HSE06 gives F migration by the vacancy mechanism in rhombohedral LaAlO3 [R-3c] (path: the lowest for long-range travel, on O's site, paired with a vacancy of O, charge +3) (remark: the pair may not be bound; an unconfirmed saddle; not checked against measurements) a migration barrier of 0.69 eV.
RPBE gives diffusion of the pair of substitutional Mn and a vacancy on Rh sites in bulk CsCl-type RhAl (remark: not checked against measurements) a migration barrier of 3.22 eV.
optB86b-vdW on r2SCAN geometries gives chromium diffusing interstitially in RhSi [Pnma] (lattice parameters b < a < c) (remark: not checked against measurements) a migration barrier (along [010]) of 1.08 eV, a migration barrier (within the (100) plane) of 1.30 eV, a migration barrier (in all three dimensions) of 1.62 eV and a solution energy at the highest saddle (against bulk Cr) of 4.21 eV.
r²SCAN gives substitutional W–V_Ni pair diffusion along the Σ3 (112)[11̄0] symmetric tilt grain boundary in CsCl-type NiAl (remark: not checked against measurements; a path might leave an antisite behind; may depend on the cell's width; a lower path may exist) a migration barrier (along [11-1]) of 3.05 eV, a migration barrier in the easiest direction minus the bulk's of 0.11 eV and a migration barrier in the easiest direction minus the bulk's, plus the segregation energy of -0.40 eV.
r²SCAN gives Ir migration by the interstitial mechanism in TiSi2 [Fddd] (axes a < b < c) (remark: not checked against measurements) a migration barrier (in all three dimensions) of 1.23 eV and a solution energy at the highest saddle (against bulk Ir) of 2.71 eV.
RPBE on r2SCAN geometries predicts that hafnium diffusion via vacancies in IrAl [Pm3̄m] (initial configuration Hf on Ir site plus V(Ir), ground-state pair has Hf shifted to the Al site) (remark: not checked against measurements; an upper bound; activation energies built on it missed their lab check) has a migration barrier (in all three dimensions) of 3.85 eV and a top of the highest hop in which the guest moves (above the lowest guest-vacancy pair) of 1.83 eV.
PBEsol on r2SCAN geometries gives lithium diffusing interstitially in TiB₂ [P6/mmm] (remark: not checked against measurements) a migration barrier (within the (001) plane) of 0.35 eV and a migration barrier (in all three dimensions) of 1.82 eV.
r²SCAN gives V_Sc-mediated Y_Sc diffusion in cubic Sc₂O₃ [Ia3̄] (path: the lowest for long-range travel along one line, charge -3) (remark: not checked against measurements) a migration barrier of 2.71 eV.
optB86b-vdW on r2SCAN geometries predicts that Cr migration by the interstitial mechanism in W2C [P-31m] (remark: not checked against measurements) has a migration barrier (within the (001) plane) of 1.12 eV, a migration barrier (in all three dimensions) of 1.76 eV and a solution energy at the highest saddle (against bulk Cr) of 5.02 eV.
RPBE on r2SCAN geometries predicts that rhenium diffusing interstitially in TaSi₂ [P6₂22] (remark: not checked against measurements) has a migration barrier (in all three dimensions) of 1.64 eV and a solution energy at the highest saddle (against bulk Re) of 5.62 eV.
RPBE on r2SCAN geometries predicts that sodium diffusing interstitially in NbC [Fm3̄m] (remark: not checked against measurements; the ideal crystal is unstable in this method; sensitive to the numerical settings) has a migration barrier (in all three dimensions) of 1.65 eV, a solution energy at the highest saddle (against bulk Na) of 10.78 eV and a migration barrier as a true interstitial, never resting on a host atom's site of 0.74 eV.
PBEsol predicts that diffusion of the N self-interstitial along the Σ9 (221)[1-10] symmetric tilt grain boundary in rock-salt TiN (remark: not checked against measurements) has a migration barrier (along [1-10]) of 2.83 eV, a migration barrier (along [11-4]) of 3.13 eV, a migration barrier in the easiest direction minus the bulk's of 2.06 eV and a migration barrier in the easiest direction minus the bulk's, plus the segregation energy of -2.92 eV.
RPBE on r2SCAN geometries predicts that manganese diffusion via vacancies in V₂AlC [P6₃/mmc] (occupying the Al lattice site, associated with a missing Al atom) (remark: not checked against measurements; activation energies built on it missed their lab check) has a migration barrier (within the (001) plane) of 0.87 eV and a top of the highest hop in which the guest moves (above the lowest guest-vacancy pair) of 0.87 eV.
optB86b-vdW on r2SCAN geometries gives W migration by the vacancy mechanism in Ni3Si [Pm-3m] (on Ni's site, paired with a vacancy of Ni) (remark: not checked against measurements; an upper bound; activation energies built on it missed their lab check) a migration barrier (in all three dimensions) of 0.88 eV and a top of the highest hop in which the guest moves (above the lowest guest-vacancy pair) of 0.71 eV.